Calculated properties

Within DFT (r2SCAN), the Σ29 (520)[001] symmetric tilt grain boundary in rock-salt TiN is found to have a minimum N–N separation of 2.73 Å, a minimum N–Ti separation of 1.95 Å and a minimum Ti–Ti separation of 2.81 Å. Within DFT (r2SCAN), an In atom (bonded to 5 O; 3.73 Å from the defect) at interstitial H (charge -1; as H on metal; nearest metals Ga at 1.6 Å, In at 2.6 Å, Zn at 2.7 Å, In at 3.4 Å and Ga at 3.6 Å) in amorphous InGaZnO4 with a low mass density of 4.75 g cm⁻³ (remark: such values missed their lab check, which had only other elements; a learned potential made the glass; usually not the lowest form at this charge) is found to have a C_Q (e²qQ/h) of ¹¹⁵In of -161 MHz and an electric field gradient asymmetry parameter of 0.64. an overlayer of CH on Si-terminated NbSi2(10-12) (periodic surface cell of 1.53 square nanometres) was studied in rev-vdW-DF2, where its Φ at 5.9 adsorbates per nm² equals 4.24 eV and its average net Bader charge on each adsorbate at 5.9 nm^-2 equals -1.60 e. the aqueous conversion of [NbO(OH)4(H2O)]⁻ (distorted octahedral, singlet) to [NbO(OH)4]⁻ (square pyramidal, singlet) (equation balanced using liquid H2O) was studied in r2SCAN-D4/SMD//B3LYP-D4 with no outer waters (remark: not checked against measurements), where its standard free energy change ΔG° at 25 °C equals -3.4 kJ mol⁻¹. Within DD-PBE0 on HSE06 geometries, a substitutional indium dopant (In_Si) in c-Si (charge 0, spin 1/2, about Cs symmetry, nucleus: Si with 3 Si at 2.33 Å and 1 In at 2.60 Å, with the most spin) (remark: the cell is far too small for this state; the isotropic part lacks core polarization) is found to have an A_iso(²⁹Si) of -17.7 MHz and an anisotropic ²⁹Si hyperfine constant b (A∥ = a + 2b) of -15.9 MHz. Within TASK on r2SCAN+rVV10 geometries, a wurtzite Al0.67Sc0.33N(0001) film sandwiched between Ti-terminated TiN(111) electrodes under short-circuit conditions (8 cation planes thick, ordered alloy with zigzag chains of the rarer cation, rock-salt TiN strained to fit the film, abrupt single-domain model, with 1/3 N removed for each outermost cation at its top interface, polarized away from the top interface) (remark: the same calculation in HSE06 missed its lab check; the electrode is strained by up to 5.6%) is found to have an n-type SBH (polarization away from the interface) of 0.66 eV, an electron Schottky barrier height with polarization pointing toward the interface of 2.15 eV, a Schottky barrier for holes ΦBp (P away from the contact) of 3.37 eV and a φBp at the interface where P points from the film into the electrode of 1.89 eV. Within HSE06 ΔSCF on r2SCAN+rVV10 geometries, a C atom (in C5H9N2, which has no bond to the surface; bonded to H, C and N; one of 2 alike) of reacted 1,3-dimethylimidazol-2-ylidene (turned into C5H9N2 (with H from the slab, with no bond to the surface)) on amorphous SiO2 with 4.1 OH per nm² (coverage 0.69 per nm²) (remark: not checked against measurements; one small patch, and a learned potential made the glass; the surface is metastable, as it has a lower form; other products may be lower) is found to have a core-level C 1s binding-energy shift (relative to C bonded to H, C and N in gaseous IMe) of 1.24 eV. NiAsSe in P2_13 (r2SCAN lattice parameters and atomic positions) was studied in hybrid DFT (HSE06), where its ballistic conductance per unit area across the (001) plane equals 0.477 ×10¹⁵ S/m², its ballistic conductance per unit area across the (110) plane equals 0.432 ×10¹⁵ S/m² and its ballistic conductance per unit area across the (111) plane equals 0.441 ×10¹⁵ S/m². HCN adsorbed on Co(0001) was studied in r2SCAN+rVV10//rev-vdW-DF2 (remark: the same calculation in rev-vdW-DF2 missed its lab check on binding energies), where its harmonic ΔG_ads at 200 °C, 10 Pa equals -0.85 eV, its harmonic ΔG_ads at 300 °C, 10 Pa equals -0.60 eV and its harmonic ΔG_ads at 400 °C, 10 Pa equals -0.35 eV. the loss of one O atom from adsorbed CH3N(CH3)CH2C(CH3)(O)O to the Cu(111) surface, leaving CH3N(CH3)CH2C(CH3)O* and O* was studied in optB88-vdW//rev-vdW-DF2 (remark: not checked against measurements), where its ΔEr (each adsorbed species calculated separately) equals 0.42 eV. the gas-phase dissociative ionization e⁻ + SiMe2Br → SiMeBr + CH3⁺ + 2 e⁻ was studied in ωB97M-V//ωB97X-D3(BJ) (remark: not checked against measurements), where its thermochemical reaction threshold ΔE(0 K) equals 12.02 eV. Within HSE06 + Boltzmann transport with a constant relaxation time, HgMg2 in Pnma (r²SCAN geometry, b < a < c setting) (remark: the same calculation in r2SCAN missed its lab check on Hall coefficients for a constant mean free path; the mean Hall coefficient's sign depends on the scattering that is assumed) is found to have an ordinary Hall coefficient R0 at 295 K in a weak field parallel to a (negative for electron-like carriers) of 2.04 ×10⁻¹⁰ m³/C, an ordinary Hall coefficient R0 at 295 K in a weak field parallel to b (negative for electron-like carriers) of -0.197 ×10⁻¹⁰ m³/C, a low-field ordinary Hall coefficient RH at 295 K for B ∥ c of 2.12 ×10⁻¹⁰ m³/C and a directional mean of the ordinary Hall coefficient for ωcτ ≪ 1 at 295 K (RH < 0 for electrons) of 1.32 ×10⁻¹⁰ m³/C. The reaction O-H* + HfCp(NMe2)3 → O-Hf(C5H5)(NMe2)2* + HNMe2 (HfCp(NMe2)3 = (cyclopentadienyl)tris(dimethylamido)hafnium) at a full inhibitor layer of isopropanol (bound by iPrOH + OH* → C3H7O* + H2O; 5.0 per nm²) on OH-terminated amorphous HfO2 (6.7 OH nm⁻²) (1.19 nm² periodic slab model) was studied in r2SCAN+rVV10 (remark: not checked against measurements; a surface atom is drawn up, over an unknown barrier; from a constrained structure, not a true saddle; one patch of a glass that a learned potential made), where its transition-state energy referenced to the reactants at infinite separation equals 5.72 eV, its ETS − EIS, with the adsorbed state as initial state (IS) equals 6.49 eV and its shift of the transition-state energy by the inhibitor, inhibited less uninhibited surface, each at its best site equals 7.45 eV. Within DD-r2SCAN, substitutional aluminum on the tin site (Al_Sn) in cassiterite (SnO2) (most stable geometry for each charge state) (remark: the supercell may bias an open shell's anisotropy; not checked against measurements) is found to have a dE_f/dε for biaxial strain in the (001) plane, tension positive, q = 0 of 78 meV/% and a strain derivative of the defect formation energy under uniaxial tension along [100], charge state 0 of 16 meV/%. Within DFT (r2SCAN), substitutional rhenium on the silicon site (Re_Si) in β-Si3N4 (N↑ − N↓ equivalent to 1 μB at q = -4 and 2 μB at q = -5, higher-lying local minimum at q = -4) (remark: one charge is never the lowest (negative U); a lower electronic state was found; an unsure charge correction) is found to have a ΔQ (-4/-5) of 1.63 amu^½ Å and a largest atomic displacement between the -4 and -5 charge states of 0.15 Å. an extra Ge atom in hydrogenated amorphous silicon nitride (SiN:H) with 20% H (charge +4, Fermi level at mid-gap, mean over cells' lowest sites) was studied in PBEsol on r2SCAN geometries (remark: not checked against measurements; the glass is a bond-switching model; the guest binds to a flaw of the glass in some cells), where its solution energy with bulk germanium as the reference state equals 7.81 eV and its solution energy relative to an isolated Ge atom equals 3.66 eV.